DFT results

crystal & symmetry & functional & remark & result \\
\hline
ZrTe$_2$ & Fd$\bar{3}$m & r²SCAN & - & lowest optical phonon frequency at Γ (imaginary shown as negative) 56.66 cm-1 \\
SrAl2S4 & I422 & r²SCAN & without LO-TO splitting & highest Γ-point phonon frequency 519 cm-1 \\